Relaxed structures from a DFT study of MeOH adsorbed on Si(100)-(2×1), with one Br on each dimer atom

They can include metastable forms and reference structures, such as a clean host or a free molecule. Learned potentials proposed many of the starting structures, and made any amorphous part.

A slab (Br8CH20OSi56), relaxed in r2SCAN+rVV10 with the first 32 atoms held:
86
Lattice="10.8715 0 0 0 10.8715 0 0 0 28" pbc="T T F"
H 0.806 0.806 5.004
H 6.24 0.804 5
H 1.912 1.912 5.004
H 7.349 1.914 5
H 3.524 3.524 5.004
H 8.958 3.522 5
H 4.63 4.63 5.004
H 10.067 4.632 5
H 0.804 6.24 5
H 6.242 6.242 5.004
H 1.914 7.349 5
H 7.348 7.348 5.004
H 3.522 8.958 5
H 8.959 8.959 5.004
H 4.632 10.067 5
H 10.066 10.066 5.004
Si 0 0 5.927
Si 5.436 0 5.927
Si 2.718 2.718 5.927
Si 8.154 2.718 5.927
Si 0 5.436 5.927
Si 5.436 5.436 5.927
Si 2.718 8.154 5.927
Si 8.154 8.154 5.927
Si 4.077 1.359 7.286
Si 9.513 1.359 7.286
Si 1.359 4.077 7.286
Si 6.795 4.077 7.286
Si 4.077 6.795 7.286
Si 9.513 6.795 7.286
Si 1.359 9.513 7.286
Si 6.795 9.513 7.286
Si 8.132 0.022 8.643
Si 5.458 2.696 8.642
Si 10.85 2.74 8.643
Si 8.176 5.414 8.642
Si 2.696 5.458 8.643
Si 0.022 8.132 8.643
Si 5.414 8.176 8.643
Si 2.74 10.85 8.643
Si 1.36 1.359 9.922
Si 4.078 4.078 9.921
Si 6.795 6.795 9.921
Si 9.513 9.513 9.922
Si 6.795 1.359 10.078
Si 9.512 4.077 10.077
Si 1.359 6.795 10.077
Si 4.077 9.512 10.078
Si 0.001 0 11.244
Si 2.72 2.718 11.242
Si 5.437 5.437 11.243
Si 8.154 8.153 11.243
Si 5.436 0 11.475
Si 8.152 2.719 11.475
Si -0.001 5.436 11.474
Si 2.719 8.153 11.475
Si 9.574 1.291 12.724
Si 4.013 1.426 12.724
Si 1.426 4.013 12.721
Si 6.726 4.142 12.725
Si 4.142 6.728 12.724
Si 9.447 6.859 12.725
Si 6.86 9.446 12.724
Si 1.293 9.576 12.725
Si 2.216 0.503 13.932
Si 0.507 2.21 13.921
Si 4.931 3.22 13.94
Si 3.224 4.929 13.933
Si 7.648 5.939 13.935
Si 5.94 7.649 13.934
Si 10.367 8.656 13.934
Si 8.658 10.364 13.934
Br 8.145 0.018 16.031
Br 0.014 2.74 16.031
Br 5.461 2.722 16.034
Br 8.147 5.423 16.038
Br 2.709 5.453 16.029
Br 0.008 8.142 16.033
Br 5.428 8.172 16.03
Br 2.731 10.869 16.032
H 8.278 2.634 17.242
O 7.94 2.645 18.144
H 9.492 3.89 18.796
H 9.79 2.142 18.984
C 9.023 2.924 19.018
H 8.614 2.964 20.026

A slab (Br8CH20OSi56), relaxed in r2SCAN+rVV10 with the first 32 atoms held:
86
Lattice="10.8715 0 0 0 10.8715 0 0 0 28" pbc="T T F"
H 0.806 0.806 5.004
H 6.24 0.804 5
H 1.912 1.912 5.004
H 7.349 1.914 5
H 3.524 3.524 5.004
H 8.958 3.522 5
H 4.63 4.63 5.004
H 10.067 4.632 5
H 0.804 6.24 5
H 6.242 6.242 5.004
H 1.914 7.349 5
H 7.348 7.348 5.004
H 3.522 8.958 5
H 8.959 8.959 5.004
H 4.632 10.067 5
H 10.066 10.066 5.004
Si 0 0 5.927
Si 5.436 0 5.927
Si 2.718 2.718 5.927
Si 8.154 2.718 5.927
Si 0 5.436 5.927
Si 5.436 5.436 5.927
Si 2.718 8.154 5.927
Si 8.154 8.154 5.927
Si 4.077 1.359 7.286
Si 9.513 1.359 7.286
Si 1.359 4.077 7.286
Si 6.795 4.077 7.286
Si 4.077 6.795 7.286
Si 9.513 6.795 7.286
Si 1.359 9.513 7.286
Si 6.795 9.513 7.286
Si 8.132 0.022 8.643
Si 5.458 2.696 8.642
Si 10.85 2.74 8.643
Si 8.175 5.414 8.643
Si 2.696 5.458 8.643
Si 0.022 8.133 8.643
Si 5.414 8.176 8.643
Si 2.74 10.85 8.643
Si 1.359 1.359 9.921
Si 4.077 4.077 9.921
Si 6.795 6.795 9.922
Si 9.513 9.513 9.923
Si 6.795 1.359 10.078
Si 9.512 4.077 10.077
Si 1.359 6.795 10.077
Si 4.077 9.513 10.077
Si 0.001 0 11.244
Si 2.719 2.717 11.241
Si 5.436 5.436 11.243
Si 8.154 8.154 11.244
Si 5.436 0 11.475
Si 8.154 2.718 11.475
Si 10.87 5.437 11.474
Si 2.717 8.155 11.474
Si 9.577 1.293 12.725
Si 4.01 1.423 12.723
Si 1.422 4.01 12.721
Si 6.731 4.144 12.724
Si 4.144 6.731 12.723
Si 9.447 6.861 12.726
Si 6.861 9.447 12.725
Si 1.293 9.578 12.726
Si 2.215 0.503 13.936
Si 0.506 2.212 13.931
Si 4.933 3.221 13.93
Si 3.224 4.928 13.923
Si 7.648 5.941 13.936
Si 5.94 7.65 13.936
Si 10.367 8.659 13.936
Si 8.658 10.368 13.936
Br 2.723 0.021 16.041
Br 8.139 0.019 16.03
Br 0.008 2.724 16.036
Br 5.424 2.71 16.035
Br 2.709 5.436 16.03
Br 8.164 5.418 16.032
Br 0.017 8.145 16.032
Br 5.414 8.169 16.029
H 2.691 2.759 17.526
O 2.813 2.516 18.449
H 4.129 4.114 18.765
C 3.205 3.678 19.162
H 2.423 4.447 19.156
H 3.379 3.373 20.192

A slab (Br8CH20OSi56), relaxed in r2SCAN+rVV10 with the first 32 atoms held:
86
Lattice="10.8715 0 0 0 10.8715 0 0 0 28" pbc="T T F"
H 0.806 0.806 5.004
H 6.24 0.804 5
H 1.912 1.912 5.004
H 7.349 1.914 5
H 3.524 3.524 5.004
H 8.958 3.522 5
H 4.63 4.63 5.004
H 10.067 4.632 5
H 0.804 6.24 5
H 6.242 6.242 5.004
H 1.914 7.349 5
H 7.348 7.348 5.004
H 3.522 8.958 5
H 8.959 8.959 5.004
H 4.632 10.067 5
H 10.066 10.066 5.004
Si 0 0 5.927
Si 5.436 0 5.927
Si 2.718 2.718 5.927
Si 8.154 2.718 5.927
Si 0 5.436 5.927
Si 5.436 5.436 5.927
Si 2.718 8.154 5.927
Si 8.154 8.154 5.927
Si 4.077 1.359 7.286
Si 9.513 1.359 7.286
Si 1.359 4.077 7.286
Si 6.795 4.077 7.286
Si 4.077 6.795 7.286
Si 9.513 6.795 7.286
Si 1.359 9.513 7.286
Si 6.795 9.513 7.286
Si 8.132 0.022 8.643
Si 5.458 2.696 8.643
Si 10.85 2.74 8.643
Si 8.176 5.414 8.643
Si 2.696 5.458 8.642
Si 0.022 8.132 8.643
Si 5.414 8.176 8.643
Si 2.74 10.85 8.643
Si 1.359 1.359 9.922
Si 4.077 4.077 9.921
Si 6.795 6.795 9.921
Si 9.512 9.513 9.922
Si 6.795 1.359 10.077
Si 9.513 4.077 10.077
Si 1.359 6.795 10.077
Si 4.077 9.513 10.078
Si 0 0 11.244
Si 2.718 2.719 11.243
Si 5.435 5.437 11.242
Si 8.153 8.154 11.244
Si 5.437 -0.001 11.475
Si 8.155 2.717 11.474
Si 0 5.436 11.474
Si 2.718 8.154 11.475
Si 9.579 1.293 12.726
Si 4.011 1.423 12.722
Si 1.423 4.01 12.725
Si 6.732 4.144 12.721
Si 4.144 6.732 12.723
Si 9.448 6.861 12.724
Si 6.861 9.447 12.726
Si 1.293 9.578 12.725
Si 2.215 0.503 13.935
Si 0.506 2.212 13.937
Si 4.93 3.226 13.923
Si 3.221 4.933 13.929
Si 7.649 5.942 13.931
Si 5.941 7.65 13.938
Si 10.368 8.658 13.936
Si 8.658 10.367 13.936
Br 8.135 0.011 16.031
Br 5.444 2.72 16.031
Br 10.864 2.731 16.034
Br 2.726 5.44 16.036
Br 8.154 5.427 16.032
Br 0.016 8.136 16.03
Br 5.435 8.13 16.042
Br 2.743 10.853 16.027
H 5.261 5.311 17.518
O 5.398 5.575 18.434
H 6.84 4.087 18.73
C 5.893 4.453 19.145
H 5.173 3.626 19.163
H 6.069 4.779 20.168
